At the r2SCAN level, Al substituting for Rh at the (110) antiphase boundary in rhodium aluminide (Pm-3m, No. 221) (1/2[1-11] translation, with the structure then moved off ideal parallel to the fault plane) shows a Bader charge of Al (on the site nearest the fault plane) of 1.04 e, a distance from Al to its nearest atom (on the site nearest the fault plane) of 2.635 Å, a Bader charge of Al (far from the fault) of 0.87 e, a distance from Al to its nearest atom (far from the fault) of 2.647 Å and a relaxation volume (far from the fault) of 3.8 Å³. At the r2SCAN+rVV10 level, a single Mo adatom on 1 ML pseudomorphic Ag/W(110) (remark: the clean slab's structure differs between functionals; the added element's arrangement is assumed) shows a distance to the nearest Ag atom (at its lowest site) of 2.77 Å, a height above the clean surface's outermost atom (at its lowest site) of 2.13 Å, a Bader charge (at its lowest site) of 0.39 e and a magnitude of its Hirshfeld spin moment (at its lowest site) of 4.40 μB. According to rev-vdW-DF2, Si(nPr)Cl3 adsorbed on Ru(0001), with a quarter layer of O in hcp hollows (2×2) (coverage 0.99 per nm², reacted: split into SiC3H7Cl (on O and Ru) and 2 × Cl (on Ru), 2 Si-Cl bonds opened) (remark: not checked against measurements; other products may be lower) has a reactive adsorption energy from the gas (negative if exothermic) of -2.56 eV. At the LDA level, Ga-doped wurtzite AlN with Ga on 8.33% of cation sites (zero stress, one Al₄₄Ga₄N₄₈ special quasirandom structure (SQS)) (remark: the same calculation in r2SCAN+rVV10 missed its lab check) shows an optical permittivity perpendicular to c of 4.53 and an optical permittivity along c of 4.75. According to RPBE//rev-vdW-DF2, dissociation of adsorbed MoOBr₄ into MoOBr₃* and Br* on Si-terminated t-MoSi₂(112) (tetragonal) (remark: this method puts whole depositions too far uphill; the surface itself rearranges) has a reaction energy (each species adsorbed separately) of -1.36 eV. At the HISS level, a H–H defect pair (Hᵢ–Hᵢ) in alpha-quartz silica (P3₂21, No. 154) (spin magnetic moments of 1 and 0 μB in charge states -1 and -2, respectively) (remark: one charge is never the lowest (negative U); the pair isn't bound at some charges; one vibration describes it poorly; such values missed their lab check) shows a Huang Rhys factor (charge -1, from the geometry of charge -2) of 74, an effective phonon energy (charge -1, along the -1/-2 configuration coordinate) of 33 meV, a Huang Rhys factor (charge -2, from the geometry of charge -1) of 51, an effective phonon energy (charge -2, along the -1/-2 configuration coordinate) of 51 meV and an emission width at 0 K (hole capture at charge -2) of 0.63 eV. According to r2SCAN, the Σ13 (320)[001] symmetric tilt grain boundary in rock-salt TiN has a shortest N-N distance of 2.65 Å, a shortest N-Ti distance of 1.95 Å and a shortest Ti-Ti distance of 2.77 Å. According to r2SCAN, LuMo6S8 (R-3) has a lattice constant a (hexagonal axes) of 9.125 Å and a lattice constant c (hexagonal axes) of 11.225 Å. At the ωB97M-V//PBE0-D3(BJ) level, the gas-phase reaction AlH2(NEt2) → AlH2(NHEt) + C2H4 (remark: not checked against measurements) shows a reaction enthalpy at 298 K of 70.6 kJ/mol, a Gibbs energy of reaction at 298 K and 1 bar of 20 kJ/mol, a Gibbs energy of reaction at 500 K and 1 bar of -16 kJ/mol and a Gibbs energy of reaction at 700 K and 1 bar of -51 kJ/mol. At the one-shot HSE06 on r2SCAN+rVV10 orbitals and geometries level, a (11-20) slab in vacuum with 10 cation layers cleaved from bulk wurtzite ZnO (space group P6_3mc) (2 H₂O adsorbed on each surface per 29 Å² cell) (remark: the same calculation in r2SCAN+rVV10 missed its lab check) shows a surface energy (mean of both faces, relative to the crystal and free H2O at 0 K) of -0.18 J/m2 and an energy change from the bare film (per H2O taken up, negative if favorable) of -1.111 eV. According to r2SCAN, a Ga atom (bonded to 5 O; to 6 O without the defect; 3.62 Å from the defect) at interstitial H (charge -1; as a hydroxyl; nearest metals Ga at 2.4 Å, In at 2.5 Å, In at 2.8 Å, Ga at 2.9 Å and Ga at 3.0 Å) in amorphous In-Ga oxide (In:Ga = 1:2) (remark: not checked against measurements; a learned potential made the glass; it may ionize in a larger cell; metals trap two of the electrons, and in HSE06 such forms are almost never as stable as charge +1; without the cell's charged background, about 0.2 eV higher per unit of positive charge; with the core hole its sign may differ) has an initial-state Ga 1s binding-energy shift (relative to its element's mean in the defect-free film) of 0.32 eV and an initial-state Ga 1s binding-energy shift (relative to the same atom without the defect) of -0.24 eV. At the r2SCAN+rVV10 level, the reaction Mo(CO)6 → Mo(CO)5* + CO* at a full inhibitor layer of butanal (bound by butanal → C4H7O* + ½ H2; 5.9 per nm²), less one molecule per cell, on bare Mo(110) slab (lateral cell area: 1.54 nm²) (remark: not checked against measurements) shows a transition-state energy (relative to the separated reactants) of 1.30 eV, an activation barrier (from the adsorbed state) of 1.74 eV, a shift of the transition-state energy by the inhibitor (inhibited less uninhibited surface, each at its best site) of 6.62 eV and a reaction energy (from the separated reactants to the adsorbed products) of -0.62 eV. According to r2SCAN, Hf incorporated on the Ga sublattice (HfGa) in IGZO (P2/m, No. 10) (cation-ordered structure, lowest-energy configuration for each charge state) (remark: not checked against measurements) has a relaxation volume (charge +1, Fermi level at the valence band top) of 11.1 Å³, a relaxation volume (charge +1, Fermi level at the conduction band bottom) of 14.2 Å³, a slope of the formation energy with tensile biaxial strain in the (001) plane (charge +1, Fermi level at the valence band top) of 36 meV/% and a slope of the formation energy with tensile strain under uniaxial stress along [100] (charge +1, Fermi level at the valence band top) of 13 meV/%. According to PW6B95-D3(BJ)//ωB97X-D3(BJ), the gas-phase silylation AlH(CH3)2 + Si2Cl6 → Al(SiCl3)(CH3)2 + SiHCl3 (remark: not checked against measurements; a far lower saddle may exist) has an activation enthalpy at 298 K (from separated reactants, singlet path) of 39.5 kJ/mol. At the transition-state theory on rev-vdW-DF2//r2SCAN+rVV10 level, the reaction N-H* + InMe3 → N-InMe2* + CH4 (first ligand exchange) on Si(100) (2×1) dimer surface, one NH₂ and one H per dimer, NH₂ on the same-side atom of successive dimers (1.18 nm² slab cell) (remark: r2SCAN+rVV10 missed its lab check on barriers) shows a log10 of the rate constant of crossing the barrier in s⁻¹ (from the adsorbed state, 100 °C) of 1.4, a log10 of the rate constant of crossing the barrier in s⁻¹ (from the adsorbed state, 200 °C) of 3.8, a log10 of the rate constant of crossing the barrier in s⁻¹ (from the adsorbed state, 300 °C) of 5.4 and a log10 of the rate constant of crossing the barrier in s⁻¹ (from the adsorbed state, 400 °C) of 6.5. According to LAK on r2SCAN geometries, an In atom (bonded to 5 O at 2.09 to 2.31 Å) in amorphous indium gallium zinc oxide with an atomic ratio of In:Ga:Zn = 3:1:2 (melt-quench model no. 2, without defects) (remark: such values missed their lab check, which had only other elements; a learned potential made the glass) has a quadrupole coupling C_Q of ¹¹⁵In of -206 MHz. At the DD-r2SCAN level, a vacancy–O defect pair (V_Ge–Oᵢ) in zinc-blende Si₀.₅Ge₀.₅ (ordered alloy, ground-state structure in each charge state) (remark: not checked against measurements) shows a relaxation volume (charge 0) of -16.3 Å³, a slope of the formation energy with tensile biaxial strain in the (001) plane (charge 0, minimum over orientations) of 7 meV/%, a slope of the formation energy with tensile biaxial strain in the (001) plane (charge 0, maximum over orientations) of 330 meV/%, a slope of the formation energy with tensile strain under uniaxial stress along [110] (charge 0, minimum over orientations) of 3 meV/% and a slope of the formation energy with tensile strain under uniaxial stress along [110] (charge 0, maximum over orientations) of 164 meV/%. At the ωB97M-V//r2SCAN+rVV10 level, BCl3 adsorbed on Ge(100)-(2×1), with one OH and one H on each dimer, and every OH on the same side of the row (coverage 0.78 per nm², intact) (remark: not checked against measurements; at best metastable, as a reacted form is lower in r2SCAN+rVV10) shows an adsorption energy (negative if bound) of -1.57 eV. At the r2SCAN + a Boltzmann size-effect model level, C54 TiSi2 (Fddd) ((010) top surface, current in that plane and perpendicular to [100], single crystal with fully diffuse surfaces, with a the shortest axis and c the longest) (remark: not checked against measurements; its bulk resistivity comes from a calculation that missed its lab check) shows a square-wire resistivity at 295 K (5 nm wide) of 35.7 μΩ cm, a square-wire resistivity at 295 K (10 nm wide) of 23.5 μΩ cm and a square-wire resistivity at 295 K (20 nm wide) of 17.3 μΩ cm. According to r2SCAN on HSE06 geometries, Al incorporated on the Si sublattice (AlSi) in 4H-silicon carbide (4H polytype, charge 0, spin 1/2, on the hexagonal site of Si, about C1 symmetry, nucleus: Si with 4 C at 1.86 to 1.90 Å, 1.86 Å from the atom with the most spin) (remark: the cell is far too small for this state; sensitive to the k-mesh; rough, as it's sensitive to the k-mesh; the isotropic part lacks core polarization) has an isotropic ²⁹Si hyperfine coupling a of 10.1 MHz and an axial ²⁹Si hyperfine coupling b (A∥ = a + 2b) of -1.11 MHz. At the RPBE ΔSCF on r2SCAN+rVV10 geometries level, a surface Co atom (bonded to H and 9 Co, and to S of the adsorbate; 0.1 Å above the adsorbate-free surface's top heavy atom) beside the adsorbed product of the step EtSH → SEt* + H* (EtSH dissociates at a bond to H) on Co(0001) (clean surface) (surface coverage 1.19 nm⁻²) (remark: its lab check passed, but had no case like this; the product may have lower forms; about the mean of a spin-split line) shows a core-level Co 2p3/2 binding-energy shift (relative to the substrate's own line) of -0.10 eV. At the ωB97X-D3(BJ) level, the transition state of the gas-phase oxidative addition RhCl(CO) + CH3OH → RhH(CH3O)Cl(CO) (singlet path) shows a O-H distance (breaking bond) of 1.47 Å, a O-H Mayer bond order (breaking bond) of 0.28, a Rh-O distance (forming bond) of 2.02 Å, a Rh-O Mayer bond order (forming bond) of 0.55, a Rh-H distance (forming bond) of 1.55 Å and a Rh-H Mayer bond order (forming bond) of 0.67. According to r2SCAN, an O atom (neighbours Ga at 1.83 Å (which has 4 O), Zn at 1.88 Å (4 O), In at 2.02 Å (5 O)) in amorphous indium gallium zinc oxide with an atomic ratio of In:Ga:Zn = 4:2:3 (melt-quench model no. 2, without defects) (remark: not checked against measurements; a learned potential made the glass) has an initial-state O 1s binding-energy shift (relative to its element's mean in the defect-free film) of 0.03 eV. At the HSE06-D3(BJ)//r2SCAN+rVV10 level, the reaction O-H* + Ru(PhEt)(Et-chd) → O-Ru(Et-chd)(PhEt·H)* (Ru(PhEt)(Et-chd) = (1-ethyl-1,4-cyclohexadiene)(ethylbenzene)ruthenium) on monoclinic ZrO₂(-111), hydroxylated (4.5 bridging OH per nm²) (lateral cell area: 1.33 nm²) (remark: not checked against measurements) shows a reaction energy (from the separated reactants to the adsorbed products) of -0.20 eV. At the r2SCAN+rVV10 level, a C atom (bonded to 3 H and N; one of 8 alike) of gaseous tetrakis(dimethylamino)silane (Si(NMe2)4) (isolated gas-phase molecule) shows a shortest bond length C-H of 1.09 Å, a longest bond length C-H of 1.10 Å and a bond length C-N of 1.45 Å. At the transition-state theory on ωB97M-V//r2SCAN+rVV10 level, the reaction O-H* + GaMe3 → O-GaMe2* + CH4 (GaMe3 = trimethylgallium) on amorphous Al₂O₃ surface with an OH density of 7.2 nm⁻² (1.11 nm² periodic slab, gas held at 10 Pa) (remark: r2SCAN+rVV10 missed its lab check on sticking probabilities; includes a surface proton's move; one patch of a glass that a learned potential made; the slab has a lower form) shows a log10 of the net rate per site in s⁻¹, ignoring competing reactions (150 °C) of 4.4, a log10 of the net rate per site in s⁻¹, ignoring competing reactions (250 °C) of 4.3, a log10 of the net rate per site in s⁻¹, ignoring competing reactions (350 °C) of 4.1 and a log10 of the net rate per site in s⁻¹, ignoring competing reactions (450 °C) of 3.7. At the PBEsol level, gold (remark: not checked against measurements) shows a product ρλ of resistivity and mean free path (constant mean free path) of 8.37 ×10⁻¹⁶ Ω m². At the HSE06 level, substitutional Si_Al in the a-Al₂O₃-based stack between Mo(110) electrodes, O excess 6.2 nm⁻² (distance 2.9 Å to the electrode's outermost atomic plane, interface 1, bonds to 5 O, 8.9×10¹³ cm⁻²) (remark: one site in one model; includes another atom's leaving its site; includes a wider rearrangement of the stack; only its sign was checked against measurements) shows a shift of the electron barrier (positive if the effective work function rises) of -0.29 eV. According to HSE06 ΔSCF, an O atom (bonded to 3 Al at 1.79 to 1.93 Å and 1 Ga at 2.14 Å; 1.0 Å into the amorphous Al2O3 from the interface) in a stack of amorphous Al₂O₃ layer on beta-Ga₂O₃(-201) (remark: atoms' shifts narrowly missed their lab check; one small model of the interface; the glass has partly ordered; includes this model's interface dipole) has a core-level O 1s binding-energy shift (relative to the mean line inside the β-Ga2O3) of 0.22 eV. According to r2SCAN, a Si–O defect pair (Si_In–Oᵢ) in bixbyite indium oxide (most stable geometry for each charge state) (remark: not checked against measurements) has a lowest principal value of the elastic dipole (positive if it expands the crystal) (charge -1, Fermi level at the valence band top) of -2.4 eV, a middle principal value of the elastic dipole (positive if it expands the crystal) (charge -1, Fermi level at the valence band top) of 1.9 eV and a highest principal value of the elastic dipole (positive if it expands the crystal) (charge -1, Fermi level at the valence band top) of 17.6 eV. At the r2SCAN with a full core hole level, an O atom (neighbours In at 2.09 Å (which has 5 O), In at 2.11 Å (5 O), In at 2.15 Å (5 O); 1.93 Å from the defect) at an O vacancy (charge +2; the missing O was bonded to 4 In; nearest metals In at 2.1 Å, In at 2.4 Å, In at 2.5 Å, In at 2.6 Å and Zn at 3.7 Å) in amorphous indium gallium zinc oxide with an atomic ratio of In:Ga:Zn = 5:1:3 (remark: such values missed their lab check; a learned potential made the glass) shows a shift of the onset of the O K-edge absorption (relative to the same atom without the defect) of -0.21 eV and a shift of the centroid of the O K-edge absorption (relative to the same atom without the defect) of -0.15 eV. At the r2SCAN+rVV10 level, the reaction Si-C + H2 → Si-H + H-C of one molecule with one Si-C bond in a-SiOC (9 at.% C, H-free, Si₄₂C₁₀O₆₄ supercell) (at a representative 1.89 Å Si–C bond, with the attacked Si coordinated by 2 O and 2 C, and the leaving C by 4 Si at 84°, 103° and 112° to that bond) (remark: the glass is a bond-switching model) shows a zero-point correction to the energy of the molecule beside the bond before it reacts (relative to the free gas and the empty glass) of 0.12 eV and a zero-point correction to the reaction energy (from the free gas and the empty glass) of 0.28 eV.